[DFT-PBE] CrNb3Se6 (chromium niobium selenide) (space group P6_322, #182): formation energy from the elements = -0.85 eV per atom
[DFT-r2SCAN] α-thorium disilicide: mass per unit volume = 7.77 g/cc, energy above the convex hull of competing phases = 14 meV per atom, atomization energy per atom = 5.71 eV per atom, density of states at the Fermi level = 0.68 per eV per atom [experimental value: density = 7.79 g/cm³ (α, tetragonal, theoretical (X-ray) density)]
[DFT-r2SCAN] RhIrBe2 (space group Fm-3m): formation energy from the elements = -0.61 eV per atom
[DFT-r2SCAN] K2NaAlH5 (potassium sodium aluminum hydride) (space group C2, #5): formation energy from the elements = -0.29 eV per atom
[DFT-r2SCAN] CeRhAs (space group F-43m): mass per unit volume = 8.19 g/cc, energy above the convex hull of competing phases = 170 meV per atom, atomization energy per atom = 5.18 eV per atom
[r²SCAN+rVV10] A-neodymium oxide: formation energy from the elements = -3.67 eV per atom [experimental value: formation enthalpy = -3.7481 eV/atom (A-type (hexagonal), 298.15 K, combustion calorimetry)]
[r²SCAN+rVV10] PaOsSe4 (protactinium osmium selenide) (space group P2/m, #10): cell volume per atom = 24.0 Å³ per atom
[DFT-PBEsol] Zr2CuAs2 (space group P63/mmc): mass per unit volume = 7.52 g/cc, density of states at the Fermi level = 0.50 per eV per atom